First-principles data

At the HSE06 on r²SCAN geometries level, an In atom (bonded to 6 O; 3.92 Å from the defect) at an O vacancy holding one H (charge +1; as H on metal; the missing O was bonded to 3 In and 1 Ga; nearest metals In at 2.0 Å, In at 2.1 Å, Ga at 2.1 Å, In at 2.7 Å and Ga at 3.7 Å) in amorphous In-Ga oxide (In:Ga = 3:1) (remark: such values missed their lab check, which had only other elements; a learned potential made the glass; the sign means little, as η is near 1) shows a ¹¹⁵In quadrupolar coupling constant C_Q of -184 MHz.

At the r²SCAN-D4/SMD//B3LYP-D4 level, H3O⁺-mediated Zr–O bond hydrolysis in Zr(OH)3–OZr(OH)3 (ZrO2 cluster model) in aqueous solution (1 M etchant, +4 explicit H2O, hydrolytic cleavage) (remark: this method missed its lab check; the metal has fewer neighbors than in many solids, so may react far more easily than its film; the metal may hold too few waters; ωB97M-V's barriers on metals are below measured ones; forms with a further bridge, which can be much lower, were left out) shows an activation free energy at 25 °C (largest rise from the reactants or any earlier minimum) of 47.9 kJ mol⁻¹ and a base-10 logarithm of the per-bond Eyring rate in s⁻¹ at 25 °C and an etchant concentration of 1 mol L⁻¹ of 4.4.

At the ωB97M-V/SMD//B3LYP-D4 level, the aqueous cleavage of the Al-O bond of AlCl2(H2O)-OAl(OH)2(H2O) (a cluster model of Al2O3) by F⁻ (3 further explicit waters, etchant at 1 mol/L, a path on which the metal first binds the new group) (remark: this method missed its lab check; the metal has fewer neighbors than in many solids, so may react far more easily than its film; the metal may hold too few waters; ωB97M-V's barriers on metals are below measured ones; forms with a further bridge, which can be much lower, were left out) shows an electronic part (gas phase) of the Gibbs activation barrier at 25 °C of 17.7 kJ mol⁻¹, a continuum solvation contribution to the Gibbs energy of activation at 25 °C of 34.3 kJ mol⁻¹, a ZPE contribution to ΔG‡ at 25 °C of -3.3 kJ mol⁻¹, a thermal enthalpy correction to ΔG‡ (excluding ZPE) at 25 °C of -0.9 kJ mol⁻¹ and an entropy correction (-TΔS) to the Gibbs activation energy at 25 °C of 1.0 kJ mol⁻¹.

According to PBE0-D3(BJ)/SMD//B3LYP-D4, the reaction Si(OH)3-OSn(OH)3 + H2O (aqueous Si–O cleavage, Sn silicate cluster model) (associative pathway in pure water, 3 extra explicit H2O) (remark: this method missed its lab check; the change with temperature is unreliable; the metal has fewer neighbors than in many solids, so may react far more easily than its film; the metal may hold too few waters; forms with a further bridge, which can be much lower, were left out) has a log10 k (Eyring, per bond, k in s⁻¹, 80 °C, pure water) of 3.3 and a log10 k (Eyring, per bond, k in s⁻¹, 160 °C, pure water) of 5.1.

According to transition-state theory on r²SCAN+rVV10, a single Hf adatom at a close-packed step of W(110) (remark: this method missed its lab check on barriers; the slab's magnetism may be an artefact) has a single-path hop rate of a step-attached adatom along the step foot at 25 °C of 22 s⁻¹, a single-path hop rate of a step-attached adatom along the step foot at 100 °C of 3400 s⁻¹, a single-path hop rate of a step-attached adatom along the step foot at 250 °C of 1.1e+06 s⁻¹ and a single-path hop rate of a step-attached adatom along the step foot at 400 °C of 2.7e+07 s⁻¹.

According to harmonic transition-state theory on optB88-vdW//rev-vdW-DF2, the dissociation step *CH3OH → *CH3 + *OH on O/Ru(10-15) with 8.9 O atoms per nm² already on the surface (cell cross-section 1.35 nm^2) (remark: the same calculation in rev-vdW-DF2 missed its lab check on clean surfaces' barriers; the layer rearranges into a higher form than its reference, and a lower one may exist; the search may have missed a lower arrangement of the layer) has a log₁₀(k_−1/s⁻¹), reverse step, per site with θ = 1 for each reacting adsorbate, T = 300 °C of -1.1.

At the r²SCAN+rVV10//rev-vdW-DF2 level, the reaction SiH3N(CH3)2* → N(CH3)2* + SiH3* on Si-terminated PtSi(011) (axes b < a < c) precovered with 3.8 PF3 per nm² (1.58 nm² cell) (remark: the same calculation in rev-vdW-DF2 missed its lab check on clean surfaces' barriers; the layer rearranges into a lower form than its reference; the barrier may be far too high, as the path may not begin at the reactant's lowest pose; counts from the reactant's rearranged layer; the top may be too high, as its layer is in a higher form than the reactant's) shows an intrinsic activation energy of the surface step, from the adsorbed reactant of 1.07 eV.

According to HSE06 on r²SCAN geometries, α-Ga2O3 (R-3c) containing 2.6×10²¹ cm⁻³ substitutional Zr on Ga sites (6.25% site fraction) (regularly spaced neutral dopants, constrained to the pristine r2SCAN cell, no SO coupling) (remark: not checked against measurements) has an impurity scattering potential for electrons (rms matrix element times cell volume) at q = 0.86 Å⁻¹ and 1.91 eV from the conduction band edge of 20 eV Å³.

According to HSE06 on r²SCAN+rVV10 geometries, sodium and indium co-doped zinc blende ZnO, 16.7 at.% Na and 16.7 at.% In on the cation sublattice (fully relaxed, single Zn32Na8In8O48 SQS) (remark: this method missed its lab check) has a calculated energy gap (counting any defect levels) of 1.8 eV.

According to PBE0-D3(BJ)//ωB97X-D3(BJ), gas-phase ligand exchange between MoCl5 and In(CH3)3 to form Mo(CH3)Cl4 and In(CH3)2Cl (remark: not checked against measurements) has an enthalpy change of the reaction at 298 K of -81.9 kJ mol⁻¹.

According to r2SCAN, silicon carbide [P63mc, no. 186] (B4 structure, tensile axis ∥ [0001], uniaxial stress state) has a true stress at 1% tensile strain of 5.60 GPa, a true stress at 2.5% tensile strain of 13.5 GPa, a true stress at 5% tensile strain of 25.4 GPa, a true stress at 7.5% tensile strain of 35.1 GPa, a true stress at 10% tensile strain of 42.5 GPa and a true stress at 12.5% tensile strain of 47.0 GPa.

According to r2SCAN, an O atom (bonded to 2 Ga and 1 Zn; 3.82 Å from the defect) at interstitial H (charge +1; as a hydroxyl; nearest metals Zn at 2.3 Å, Zn at 2.4 Å, Zn at 2.4 Å, Zn at 2.6 Å and Ga at 3.6 Å) in a-Ga-Zn-O (cation ratio Ga:Zn = 1:1) (remark: such values missed their lab check; a learned potential made the glass) has a nuclear quadrupole coupling constant C_Q of ¹⁷O of 5.13 MHz and a ηQ of 0.33.

According to PBEsol ΔSCF on r²SCAN+rVV10 geometries, a Cl atom (bonded to 2 F, and to O of the surface) of intact adsorbed ClF3 on am-HfO2 with a surface F concentration of 6.7 at./nm² (adsorption density 0.84 nm⁻²) (remark: not checked against measurements; one small patch, and a learned potential made the glass; the surface is metastable, as it has a lower form; partly dissociated, with a bond stretched by over 18%; at best metastable, as a reacted form is lower; less sure, as electrons probably drifted into a level that the hole pulls down) has a Cl 2p3/2 binding energy shift relative to Cl bonded to 3 F in gas-phase ClF3 of -3.16 eV.

At the ωB97M-V/SMD//B3LYP-D4 with no outer waters level, the aqueous conversion of [Ge(C7H4O3)(OH)3]⁻ (trigonal bipyramidal, singlet, ligand bound by 1 carboxyl O and 1 phenolic O) to [Ge(C7H5O3)(OH)4]⁻ (trigonal bipyramidal, singlet, ligand bound by 1 carboxyl O, protonated at phenolic O) (balanced by liquid water; ligand, in any protonation state: salicylate) (remark: not checked against measurements) shows a standard-state Gibbs free energy change (25 °C) of 2.1 kJ mol⁻¹.

At the detailed balance with unit sticking on optB88-vdW//rev-vdW-DF2 level, atomic I adsorbed on Co/Si-terminated CoSi2(110) (remark: the same calculation in rev-vdW-DF2 missed its lab check on binding energies) shows a log10 of the desorption rate constant in s⁻¹ at 200 °C of -13.2, a log10 of the desorption rate constant in s⁻¹ at 300 °C of -8.5 and a log10 of the desorption rate constant in s⁻¹ at 400 °C of -5.2.

At the r²SCAN molecular dynamics level, one impact of a neutral 25 eV O atom on pristine copper (111) surface (at normal incidence, lateral offsets 0.71 Å and 1.90 Å from two Cu atoms at the top, surface at 0 K) (remark: not checked against measurements; the total energy wasn't well conserved; one trajectory, not a mean) shows a kinetic energy Ek of O after scattering from the surface of 9.70 eV and an E_f/Ei of the scattered O of 38.8 %.